{"compound": "monoclinic HfO2(010) between TiN(001) electrodes with 7.5 more O per nm²", "system": "Hf atom (bonded to 8 O at 2.08 to 2.38 Å; 3.2 Å into the monoclinic HfO2(010) from the electrode's outer plane) in a stack", "method": "r2SCAN ΔSCF", "remark": "atoms' shifts narrowly missed their lab check; one small model of the interface; the shift's zero is unsure by a few tenths of an eV; the frozen core made Hf's shifts 21% too large in test molecules", "Hf 4f core-level shift with respect to the mean binding energy 3–5.5 Å from the metal in m-HfO₂(010) [eV]": 0.26}
{"compound": "hydroxylated monoclinic HfO₂ (001) facet with 7.6 μ-OH groups per nm²", "system": "O atom (in C2H3O2; bonded to C, and to Hf of the surface) of reacted acetic acid (split into C2H3O2 (on Hf) and H (on O)), areal coverage of 0.95 per square nanometer", "method": "r2SCAN ΔSCF on r2SCAN+rVV10 geometries", "remark": "not checked against measurements; other products may be lower", "ΔBE(O 1s) vs. O bonded to C in AcOH(g) [eV]": -1.42, "initial-state component of the O 1s binding energy shift with respect to O bound to C in gaseous AcOH [eV]": 0.38, "final-state relaxation contribution to the O 1s chemical shift from oxygen bonded to carbon in the free AcOH molecule [eV]": -1.80}
{"compound": "gaseous ZrEtCl2", "system": "name: dichloro(ethyl)zirconium", "method": "ωB97M-V//ωB97X-D3(BJ)", "cation relaxation energy (E_relaxed − E_neutral geometry) [eV]": -0.14}
{"compound": "intermetallic PdAl", "space_group": "P2₁3", "system": "Pd randomly substituted for Al, 6.2 defects per 100 lattice sites, i.e. 12% of the Al sublattice, static lattice, directionally averaged", "method": "r2SCAN + Kubo-Greenwood on PBEsol geometries", "remark": "not checked against measurements", "ρ_res [uOhm cm]": 54.3, "concentration-normalised residual resistivity of the defects [μΩ cm per % of sites]": 8.7}
{"compound": "Hf(O)H⁻(g) → HfH⁻(g) + O(g)", "method": "ωB97M-V//ωB97X-D3(BJ)", "remark": "not checked against measurements", "D(0 K) [eV]": 8.88}
{"compound": "nickel silicide (NiSi)", "space_group": "Pnma", "system": "substitutional Hf on the Ni site", "method": "RPBE", "remark": "not checked against measurements", "E_f − E_f,min for Hf sites, Ni-rich limit bounded by zero native defect formation energy [eV]": 2.48, "E_f − E_f,min for Hf sites, Si-rich limit bounded by zero native defect formation energy [eV]": 0.00, "relative formation energy of Hf (most stable site = 0) at chemical potentials midway between the two limits [eV]": 0.61}
{"compound": "OH-terminated α-cristobalite SiO₂(101) with 4.9 single Si-OH groups per nm²", "system": "band of the O-H stretch of weakly hydrogen-bonded OH bonded to Si (2 modes per cell) at the reacting site before the step Mo(CO)6 → Mo(CO)5* + CO, 1.6 nm² surface cell", "method": "rev-vdW-DF2", "average interatomic distance in the bonds that stretch [Å]": 0.981}
{"compound": "N on O's site in amorphous In-Zn oxide (In:Zn = 1:2)", "system": "at an O site originally bonded to Zn at 1.92 Å, Zn at 1.99 Å, Zn at 2.08 Å, In at 2.10 Å", "method": "r²SCAN", "remark": "a learned potential made the glass; not checked against measurements, and a related check on crystals missed; the RPA puts such levels lower in energy; one site in one model", "E_c − ε(1+/1-) [eV]": 0.23}